Formula, System, Functional, Remark, Result
single N-for-O substitution in amorphous-phase Ga₂O₃, "on a threefold O site with Ga neighbors at 1.83, 1.90 and 1.93 Å in the pristine host, Fermi energy at the conduction band edge, with respect to ½N₂ and ½O₂", DD-PBE0, "a learned potential made the glass; not checked against measurements, and a related check on crystals missed; a single hole may be bound too weakly; one site in one model", E^f (q = 0) 4.58 eV
Cl on O's site in amorphous Ga-Zn oxide (Ga:Zn = 1:5), "at an O site originally bonded to Ga at 1.80 Å, Ga at 1.82 Å, Zn at 1.96 Å", HSE06 (relaxed in HSE06), "a learned potential made the glass; not checked against measurements; one site in one model; the ion has left its site, so it's more like an interstitial near a neutral vacancy; includes a lasting rearrangement of the glass", E_c − ε(+/-) 0.19 eV
hydrogen-terminated Si(110) surface, "reaction Ga(CH3)3(g) + H* → Ga(CH3)2* + CH4(g) (exchange with a surface group; the two bonds swap partners) at a surface Si atom, 1.25 nm² surface cell", HSE06-D3(BJ)//r2SCAN+rVV10, not checked against measurements, "E_ads before reaction (negative = bound) -0.50 eV; net energy change from isolated reactants to isolated products -0.96 eV; ΔE (separated reactants → adsorbed products, before desorption) -1.10 eV; energy cost of releasing the product molecule from the surface into the gas phase 0.14 eV"
α-quartz SiO2(0001) with 9.7 geminal silanols per nm², "etch step (*O)2Si(OH)2 + HCl(g) → (*O)2SiCl(OH) + H2O(g) (HCl replacing OH), 1.44 nm² cell", rev-vdW-DF2//r2SCAN+rVV10, r2SCAN+rVV10 missed its lab check on barriers; the saddle may be that of another motion, "reaction barrier with respect to the adsorbed reactant 1.08 eV; relative energy of the transition state, with the separated reactants as zero 0.78 eV; reverse barrier height referenced to the adsorbed products 0.82 eV"
"W native oxide, modeled as a-WO₃ with 4.1 OH/nm²", "3-hexyne adsorbed, 1.46 nm² surface unit cell", transition-state theory on r2SCAN+rVV10, not checked against measurements; one patch of a glass that a learned potential made, "Arrhenius E_des for intact molecular desorption at 250 °C 0.79 eV; log10 A (s⁻¹), molecular desorption, 250 °C 16.9; decadic logarithm of the molecular desorption rate constant in s⁻¹ at 150 °C 7.5; decadic logarithm of the molecular desorption rate constant in s⁻¹ at 250 °C 9.3; decadic logarithm of the molecular desorption rate constant in s⁻¹ at 350 °C 10.5; decadic logarithm of the molecular desorption rate constant in s⁻¹ at 450 °C 11.4"
amorphous HfO₂ surface bearing 6.7 OH groups per nm², "tetrakis(dimethylamido)hafnium adsorbed on a full inhibitor layer of trichloro(propyl)silane (bound by Si(nPr)Cl3 + H* → SiC3H7Cl2* + HCl; 2.5 per nm²), 1.19 nm² surface unit cell", rev-vdW-DF2//r2SCAN+rVV10, not checked against measurements; one patch of a glass that a learned potential made, "molecular adsorption energy, E(surface + molecule) − E(surface) − E(molecule) -0.76 eV"
reaction Rh(Me-amd)(CO)2(g) + 6 N2O(g) → Rh(s) + 4 CO2(g) + 2 HCN(g) + 7/2 H2(g) + 6 N2(g), "Me-amd: N,N'-dimethylacetamidinate", rev-vdW-DF2, "this method missed its lab check, putting depositions too far uphill", electronic energy of reaction -11.02 eV; reaction free energy at 200 °C with each gas at 1 bar -17.52 eV; reaction free energy at 300 °C with each gas at 1 bar -18.65 eV; reaction free energy at 400 °C with each gas at 1 bar -19.79 eV
"Ge(100)-(2×1), with one H on each dimer atom", "ordered monolayer of the alkene C10H20 (Ge-H* + R-CH=CH2 → Ge-CH2CH2R*, R = octyl), 3.13 molecules per nm², 1 per cell", rev-vdW-DF2, not checked against measurements, energy of reaction per attached molecule starting from the unfunctionalised substrate and the gas (negative if downhill) -1.97 eV; SAM formation energy per area vs the unfunctionalized surface and gas-phase precursor (favorable when negative) -6.1 eV/nm²